formula	case	functional	remark	result
the aqueous cleavage of the Si-H bond of SiH(SiH3)2-H (a cluster model of silicon) by F⁻	no further explicit waters, etchant at 1 mol/L, associative path	PBE0-D3(BJ)/SMD//B3LYP-D4	this method missed its lab check; no saddle was found, so a constrained structure stands in for it; in ωB97M-V/SMD it lies below a neighboring minimum, so is no barrier from that side; with so few waters the separated reactants lie too high, so the etchant seems too reactive	G(TS2) − G(separated reactants) for the Si–H bond-breaking step at 25 °C 70.0 kJ mol⁻¹
breaking of the Ti-O bond in a cluster model of TiO2, Ti(OH)3-OTi(OH)3, by HF with H3O⁺ participation in the aqueous phase	3 further explicit waters, etchant at 1 mol/L, its parts already together, a path on which the metal first binds the new group	PBE0-D3(BJ)/SMD//B3LYP-D4	this method missed its lab check; no saddle was found, so a constrained structure stands in for it; includes the metal's uptake of water; the metal may hold too few waters; forms with a further bridge, which can be much lower, were left out	G(TS2) − G(separated reactants) for the Ti–O bond-breaking step at 25 °C -4.1 kJ mol⁻¹
wet-etch step in which HF and H3O⁺ cleave the Si-O bond of Si(CH2OH)(OH)2-OSiH3, a cluster representing a low-κ film or a silane monolayer, in aqueous solution	3 further explicit waters, etchant at 1 mol/L, its parts already together, associative path	LC-ωPBE-D3(BJ)/SMD//B3LYP-D4	this method missed its lab check; in ωB97M-V/SMD it lies below a neighboring minimum, so is no barrier from that side	free energy of the hydrogen-transfer transition state TS2 with respect to the isolated reactants at 25 °C 42.2 kJ mol⁻¹; G(TS3, Si-O breaking) − ΣG(isolated reactants) at 25 °C 32.1 kJ mol⁻¹
wet-etch step in which HF and H3O⁺ cleave the Si-O bond of Si(CF3)(OH)2-OSiH3, a cluster representing a low-κ film or a silane monolayer, in aqueous solution	3 further explicit waters, etchant at 1 mol/L, its parts already together, associative path	ωB97M-V/C-PCM//B3LYP-D4	this method missed its lab check; in ωB97M-V/SMD it lies below a neighboring minimum, so is no barrier from that side	free energy of the hydrogen-transfer transition state TS2 with respect to the isolated reactants at 25 °C 31.2 kJ mol⁻¹